DFT results

Fr2AgIrF6 (francium silver iridium fluoride) (Fm-3m)
functional: HSE
calculated bandgap energy: 3.50 eV

Li6PuO6 (lithium plutonium oxide) (R-3m)
functional: r2SCAN+U
per-atom electron population of the occupied Pu(6d) states: 1.7
occupied Pu 6d band center relative to the valence band maximum: -3.65 eV
per-atom electron population of the occupied Pu(5f) states: 4.7
occupied Pu 5f band center relative to the valence band maximum: -2.06 eV
per-atom electron population of the occupied O(2p) states: 5.0
occupied O 2p band center relative to the valence band maximum: -2.48 eV